Simulation summary

second intermediate in the aqueous cleavage of the Si-Si bond of Si(SiH3)(OH)2-SiH3 (a cluster model of silicon) by F⁻, 3 further explicit waters, etchant at 1 mol/L, associative path; at this point: with the bond broken and a new group on the center | B3LYP-D4/C-PCM | Si(central)–Si(leaving) bond length: 4.144 Å | new Si–F bond length: 1.628 Å | angle between the newly formed bond and the leaving-group bond: 132 deg
isolated neutral S–Zn atom pair, screened-to-unscreened ratio of the internuclear potential, for the lowest state found | scalar-relativistic r2SCAN (remark: not checked against measurements) | Coulomb screening function at an internuclear distance of 1.8 Å: -0.000248 | Coulomb screening function at an internuclear distance of 2 Å: -0.000460
dissociation step *CHCN → *CH + *CN on the (0001) facet of Co | rev-vdW-DF2 (remark: not checked against measurements) | ΔE_r (each adsorbed species calculated separately): -0.37 eV
gaseous CrS⁻, sextet, anion of: chromium monosulfide | ωB97X-D3(BJ) | ZPE: 0.029 eV | vibrational wavenumber in the harmonic approximation: 462 1/cm